| crystal | theory | remark | result |
|---|---|---|---|
| β-Al1.25Ga0.75O3/β-Al1.5Ga0.5O3 on β-Al1.25Ga0.75O3(010) | a dielectric-dependent hybrid with spin–orbit coupling | - | conduction-band edge of β-Al1.5Ga0.5O3 above that of β-Al1.25Ga0.75O3 0.188 eV; theoretical band gap of β-Al1.25Ga0.75O3 6.737 eV; theoretical band gap of β-Al1.5Ga0.5O3 7.003 eV |
| CdSe/Cd0.5625Mg0.4375S0.25Se0.75 on ZnTe(001) | HSE06 with spin–orbit coupling | - | conduction-band edge of Cd0.5625Mg0.4375S0.25Se0.75 above that of CdSe 0.519 eV; valence-band edge of CdSe above that of Cd0.5625Mg0.4375S0.25Se0.75 0.358 eV; theoretical band gap of CdSe 1.381 eV; theoretical band gap of Cd0.5625Mg0.4375S0.25Se0.75 2.258 eV |
| AgNbO3/K0.5Ag0.5TaO3 on K0.5Ag0.5TaO3(001) | a dielectric-dependent hybrid with spin–orbit coupling | this method failed a lab check: barrier for electrons | conduction-band edge of K0.5Ag0.5TaO3 above that of AgNbO3 0.756 eV |
| β-AlGaO3/β-AlIn0.25Ga0.75O3 on β-AlGaO3(−201) | a dielectric-dependent hybrid with spin–orbit coupling | - | conduction-band edge of β-AlIn0.25Ga0.75O3 above that of β-AlGaO3 -0.263 eV; theoretical band gap of β-AlGaO3 6.335 eV; theoretical band gap of β-AlIn0.25Ga0.75O3 5.849 eV |
| InAs0.625P0.25Sb0.125/HgZnTe (Hg fraction 0.3125) heterojunction, (110) orientation, at the in-plane lattice constant of GaSb | HSE06 with spin–orbit coupling | this method failed a lab check: barrier for electrons | conduction-band edge of Hg0.3125Zn0.6875Te above that of InAs0.625P0.25Sb0.125 0.950 eV |
| MgSSe (Se fraction 0.1875)/ZnSeTe (Te fraction 0.125) heterojunction, (110) orientation, at the in-plane lattice constant of GaAs | HSE06 with spin–orbit coupling | - | conduction-band edge of ZnSe0.875Te0.125 above that of MgS0.8125Se0.1875 -0.487 eV; valence-band edge of MgS0.8125Se0.1875 above that of ZnSe0.875Te0.125 -1.546 eV; theoretical band gap of MgS0.8125Se0.1875 4.115 eV; theoretical band gap of ZnSe0.875Te0.125 2.082 eV |
| In0.25Al0.75P/In0.125Al0.875P0.6875Sb0.3125 on GaAs(110) | HSE06 with spin–orbit coupling | - | conduction-band edge of In0.125Al0.875P0.6875Sb0.3125 above that of In0.25Al0.75P -0.097 eV; valence-band edge of In0.25Al0.75P above that of In0.125Al0.875P0.6875Sb0.3125 -0.731 eV; theoretical band gap of In0.25Al0.75P 2.154 eV; theoretical band gap of In0.125Al0.875P0.6875Sb0.3125 1.326 eV |
| InAs/InAsP (P fraction 0.3125) heterojunction, (001) orientation, at the in-plane lattice constant of GaSb | HSE06 with spin–orbit coupling | - | conduction-band edge of InAs0.6875P0.3125 above that of InAs 0.145 eV; valence-band edge of InAs above that of InAs0.6875P0.3125 0.065 eV; theoretical band gap of InAs 0.263 eV; theoretical band gap of InAs0.6875P0.3125 0.472 eV |